Calculated properties

Mg3S4V in P-3m1 by r2SCAN+rVV10 -> V/N 17 Å³ per atom
N36Ti35 in P3m1 by PBEsol -> net magnetization 0.0 μ_B/atom
GaIr4Te4Zn in P-3m1 by r2SCAN -> B_0 45 GPa
HfNbSi in I4/mmm by r2SCAN -> V/N 18 Å³ per atom
ordered NbFeGe0.5Si0.5 in Pmc2_1, (130) facet by r2SCAN -> surface energy σ 2.3 J m⁻²
Al13NaTe20Zn in P1 by r2SCAN -> G-modulus 15 GPa, Young's modulus of elasticity 37 GPa
InNTh3 in Pm-3m by r2SCAN -> formation energy per atom -0.8 eV/atom
CsTi2ZnBi5 in Cmmm by r2SCAN+rVV10 -> theoretical density 8.13 g/cm^3, decomposition energy ΔE_d (compound minus competing phases) 36 meV/atom, crystal binding energy relative to isolated atoms 3.05 eV/atom, electronic density of states at the Fermi level N(E_F) 0.42 per eV per atom
BeO6V2 in C2/c by r2SCAN+U (remark: the magnetic order is undecided) -> net magnetization 0.0 μ_B/atom
Sc2Ir3Bi in P4/nmm by r2SCAN -> V/N 20 Å³ per atom
HgO6Sr2Te in P2_1/c by r2SCAN -> V/N 14 Å³ per atom
BeO88Sr7Ta32 in P3 by r2SCAN -> theoretical energy gap 4.0 eV
Ga2S2Sc4Si2SrY in Pmmn by PBEsol -> formation energy per atom -1.2 eV/atom
As2SSc3 in Immm by r2SCAN+rVV10 -> net magnetization 0.0 μ_B/atom
Na25Nb7O32Zr in P1 by HSE06 -> theoretical energy gap 5.2 eV
Ca2Sb2Zn in I-42d by r2SCAN+rVV10 -> net magnetization 0.0 μ_B/atom